DFT results

TiB2 (P6/mmm), Ca on Ti's site
functional: optB86b-vdW on r2SCAN geometries
remark: not checked against measurements; may not be converged with the cell's size
heat of solution of calcium (references: bulk Ca and bulk Ti): 3.81 eV

P21/c ZrO2 with 12.5% of the cations replaced by La and 6.25% by W, zero pressure, one Zr26La4W2O64 SQS
functional: r²SCAN
remark: not checked against measurements; the monoclinic phase is strongly distorted
calculated band gap E_g (counting any defect levels): 3.23 eV

the second intermediate in the aqueous cleavage of the Si-O bond of Si(OH)3-OSi(OH)3 (a cluster model of SiO2) by H3PO4, 1 further explicit water, etchant at 1 mol/L, associative path; at this point: adduct
functional: ωB97M-V/SMD//B3LYP-D4
Si-O Wiberg bond order (bond to the leaving group): 0.36
intrinsic atomic orbital (IAO) charge on the Si center: 1.89 e
IAO charge on the leaving O: -0.85 e

Hf adatom on free-standing single-layer hexagonal BN with a four-atom vacancy (one N plus its three nearest neighbours) and 6 O-substituted rim atoms
functional: r2SCAN+rVV10
remark: not checked against measurements; assumes that the spin changes freely
permeation barrier across the sheet, referenced to the landing site: 0.48 eV

AlAs (F-43m), Al vacancy at the As core of the 90° Shockley partial, Burgers vector 1/6⟨112⟩, line along ⟨110⟩, glide plane (111), core structure: glide set, with the double-period reconstruction, one defect per 16.1 Å of line
functional: dielectric-dependent r2SCAN hybrid on r2SCAN geometries
remark: the same calculation in r2SCAN missed its lab check in Si; includes the potential of a charged line, which depends on the cell
defect–dislocation interaction energy at E_F = E_g/2 above the VBM, attraction counted as positive, charge -3 at the core and -2 in bulk: 1.97 eV

uncovered Ni(111) surface, etch step HF(g) → F (on 3 Ni) + H (on 3 Ni) (HF breaking its H-F bond), A = 0.83 nm² per surface cell
functional: r2SCAN+rVV10
ΔZPE of activation from the adsorbed state: -0.16 eV
zero-point contribution to the energy of the transition state above the separated reactants: -0.13 eV
zero-point energy contribution to the adsorption energy prior to reaction: 0.03 eV
zero-point energy correction to the reaction energy, from separated reactants to product: -0.02 eV

splitting of the Si–F bond in Si(SiH3)3–F (a cluster mimicking Si after halogen-based etching) by molecular water under aqueous conditions, associative mechanism, in pure water, 4 extra water molecules treated explicitly
functional: PBE0-D3(BJ)/SMD//B3LYP-D4
remark: this method missed its lab check
overall free-energy barrier ΔG‡ (25 °C, largest climb from the reactants or any earlier minimum): 75.1 kJ mol⁻¹
log10(k_Eyring/s⁻¹) per bond at 25 °C in pure water: -0.4

amorphous Ga-Zn oxide (Ga:Zn = 1:2), O atom (neighbours Ga at 1.81 Å (which has 4 O), Zn at 1.90 Å (4 O), Zn at 1.95 Å (5 O)), defect-free, quenched sample 2, 1 eV broadening, energy scale calibrated to ZnO's measured peak
functional: r2SCAN with half a core hole
remark: not checked against measurements; a learned potential made the glass
O K-edge XANES peak height (absolute cross section, peak 1 of 2): 1.14 Mb
O K-edge absorption cross section at the 2nd of 2 peaks: 1.14 Mb

monoclinic ZrO2 (P21/c), Nb on Zr's site next to interstitial O, charge -2, spin 1/2, about C1 symmetry, nucleus: Zr with 7 O at 2.05 to 2.38 Å, 3.42 Å from the atom with the most spin
functional: r2SCAN on HSE06 geometries
remark: not checked against measurements
quadrupolar coupling constant of ⁹¹Zr: -31.9 MHz

Ni-Al compound Ni2Al3 (P-3m1), Br diffusing interstitially, stable configuration: substitutional Br on the Ni sublattice plus the ejected Ni atom
functional: PBEsol on rescaled r2SCAN geometries
remark: not checked against measurements; the lowest interstitial has a host atom off its site, which may take a high barrier to reach; reaching this path from the most stable site may cost more
migration barrier for 3D diffusion without ZPE correction: 2.59 eV
activation energy for three-dimensional migration including r2SCAN zero-point energy: 2.58 eV

gallium phosphide (GaP), N_P-H_i complex, charge state +1
functional: r²SCAN
mean Bader charge per atom for 3 Ga atoms lying 2.2 Å from the defect center: 0.97 e
Bader effective charge of an individual Ga atom at a distance of 2.9 Å from the defect center: 0.72 e
mean Bader charge per atom for 7 P atoms lying 3.8 Å from the defect center: -0.80 e
mean Bader charge per atom for 3 P atoms lying 4.0 Å from the defect center: -0.80 e
Bader effective charge of an individual Ga atom at a distance of 5.9 Å from the defect center: 0.79 e

rutile GeO2, clean (110) surface, ordered monolayer of the amine C10H6F17N (R-NH2 → RNH2*, R = 1H,1H,2H,2H-perfluorodecyl), 2.8 molecules per square nanometre, with 1 in the computational cell
functional: r2SCAN+rVV10 on rev-vdW-DF2 geometries
remark: not checked against measurements; sensitive to the slab's thickness
monolayer formation energy per molecule from the uncoated substrate and the vapor (negative values favorable): -2.80 eV

hydrogen adatom on nitrogen-precovered iridium (111) (3.7 × 10¹⁴ N atoms/cm²), lateral cell area: 1.61 nm²
functional: r2SCAN+rVV10//rev-vdW-DF2
remark: the same calculation in rev-vdW-DF2 missed its lab check on clean surfaces
ΔE_f (vs. H2(g)): -0.61 eV

amorphous oxide of Ga and Zn in the atomic ratio 2:1, O atom (bonded to 3 Ga; 3.22 Å from the defect) at interstitial H (charge -1; as a hydroxyl; nearest metals Ga at 2.3 Å, Zn at 2.5 Å, Ga at 2.7 Å, Zn at 2.8 Å and Ga at 2.9 Å)
functional: HSE06 on r2SCAN geometries
remark: such values missed their lab check; a learned potential made the glass; metals trap two of the electrons
¹⁷O quadrupole coupling constant (C_Q): 5.71 MHz

otherwise clean (110)-oriented InAs surface, reaction CH3* + H* → CH4(g) (recombinative desorption) at two bonded surface atoms (In-CH3 and As-H), lateral cell area of 1.57 nm²
functional: r2SCAN+rVV10
ZPE contribution to the activation energy: -0.07 eV
ZPE(separated products) − ZPE(initial state): 0.05 eV

clean Ge(100)-p(2×2) with buckled dimers, Si atom (in SiH3; bonded to 3 H, and to Ge of the surface) of the adsorbed product of the step SiH3(NiPr2) → SiH3* + NiPr2*, areal coverage of 0.78 per square nanometer
functional: r2SCAN ΔSCF on r2SCAN+rVV10 geometries
remark: not checked against measurements; the product may have lower forms
ΔBE(Si 2p3/2) vs. Si bonded to 3 H and N in SiH3(NiPr2)(g): -1.68 eV
initial-state term of the Si 2p3/2 core-level shift versus Si with 3 H and N neighbours in SiH3(NiPr2) vapour: 0.60 eV
final-state relaxation contribution to the Si 2p3/2 BE shift with respect to the Si atom bonded to 3 H and N in the gas-phase SiH3(NiPr2) molecule: -2.28 eV